DFT results

cubic BaTiO3 [Pm-3m], (211) surface
functional: band alignment in G0W0 (on r2SCAN's bands)
remark: the crystal distorts in a learned potential
ionization energy (G0W0): 6.82 eV
electron affinity from one-shot GW: 3.49 eV
G0W0 hole injection barrier from rutile TiO2: -1.35 eV
lowest carrier injection barrier from rutile-phase TiO2 in one-shot GW: -1.35 eV
G0W0 conduction band offset at the most stable surface relative to rutile TiO2: 1.30 eV
experiment: BaTiO3 (phase not stated): electron affinity = 3.82 eV (conduction band minimum relative to vacuum)

O2 Pb1 Rb2 [P-1, No. 2], (01-1) surface plane
functional: band alignment in G0W0 (on r2SCAN's bands)
ionization energy (G0W0): 4.33 eV
G0W0 electron affinity of the most stable surface: 0.84 eV

As1 Ga1, (110) surface plane
functional: band alignment in G0W0 (on r2SCAN's bands)
ionization energy (G0W0): 5.75 eV
G0W0 electron affinity of the most stable surface: 4.47 eV
experiment: ionisation energy = 5.48 eV (single crystal, (110) face, 1x1 surface), electron affinity = 4.07 eV (single crystal, (110) face, photoelectric threshold minus gap)

SiS [Cmc21], (010) surface
functional: band alignment in G0W0 (on r2SCAN's bands)
ionization energy (G0W0): 5.80 eV
electron affinity from one-shot GW: 4.66 eV
G0W0 driving force for photocatalytic hydrogen evolution at pH 7: -0.64 eV
hole driving force for water oxidation (G0W0, pH 7): 0.54 eV
limiting overpotential available for splitting neutral water at the most stable facet from one-shot GW: -0.64 eV

MgB2C2 [Pnnm], (001) surface
functional: band alignment in G0W0 (on r2SCAN's bands)
ionization energy (G0W0): 5.51 eV
electron affinity from one-shot GW: 3.15 eV

β-Sr2SiO4, (001) surface plane
functional: G₀W₀@r2SCAN, with the vacuum from r2SCAN
remark: about 1.2 eV more on a face of like energy
ionization energy (G0W0): 6.15 eV
electron affinity from one-shot GW: -1.35 eV

B6 P1 [R-3m, No. 166], (10-11) surface plane
functional: band alignment in G0W0 (on r2SCAN's bands)
remark: about 0.6 eV less on a face of like energy
ionization energy (G0W0): 7.51 eV
G0W0 electron affinity of the most stable surface: 4.15 eV

SiS2 [P63mc], (0001) surface
functional: band alignment in G0W0 (on r2SCAN's bands)
ionization energy (G0W0): 7.52 eV
G0W0 electron affinity of the most stable surface: 5.00 eV